Computed values

Calculations on MoO2Br2* on Al-precovered Mo(321), 5.4 Al nm⁻² (lateral cell area: 1.11 nm²) with r²SCAN+rVV10//rev-vdW-DF2 (remark: the same calculation in rev-vdW-DF2 missed its lab check on clean surfaces; it may split as it lands; an adsorbed state may be short-lived) yield a change in adsorbate binding energy from the clean surface (positive = weakened, negative = strengthened) of 1.30 eV. With RPBE//rev-vdW-DF2, we obtain for (CH3)2NNH2 adsorbed on ethylbenzene-precovered Ru(0001) (1.3 PhEt/nm²) (1.59 nm² cell, PhEt: ethylbenzene) (remark: the same calculation in rev-vdW-DF2 missed its lab check on clean surfaces; the clean surface's cell may differ in width) a change in adsorbate binding energy from the clean surface (positive = weakened, negative = strengthened) of 0.44 eV. Calculations on SiH4 adsorbed on Si-terminated Mo3Si(110) precovered with 17.7 Si per nm² (1.35 nm² cell) with RPBE//rev-vdW-DF2 (remark: the same calculation in rev-vdW-DF2 missed its lab check on clean surfaces; the search may have missed a lower arrangement of the layer; it binds differently on the clean surface) yield a change in adsorbate binding energy from the clean surface (positive = weakened, negative = strengthened) of 1.01 eV. Calculations on SiH2CH3 on Si-terminated CoSi2(111) with 0.7 iPr-DAD nm⁻² preadsorbed (1.49 nm² cell, iPr-dad: 1,4-diisopropyl-1,4-diazabutadiene) with RPBE//rev-vdW-DF2 (remark: the same calculation in rev-vdW-DF2 missed its lab check on clean surfaces; the clean surface's cell may differ in width) yield a change in adsorbate binding energy from the clean surface (positive = weakened, negative = strengthened) of 0.05 eV.